First-principles data

Compound	Case	Functional	Remark	C 1s core-level shift vs. C bonded to 2 H, C and Al in gas-phase Al(C2H5)3 [eV]
low-cristobalite SiO$_{2}$ (101) facet terminated by single silanols at 4.9/nm²	C atom (in C2H7AlN; bonded to 2 H, C and Al) of the adsorbed product of the step O-AlEt2* + NH3 → O-AlEt(NH2)* + C2H6 (earlier: AlEt3 monomer binds at O-H and loses Et as C2H6), θ = 0.61 nm⁻²	PBEsol ΔSCF on r2SCAN+rVV10 geometries	not checked against measurements; the product may have lower forms	-0.37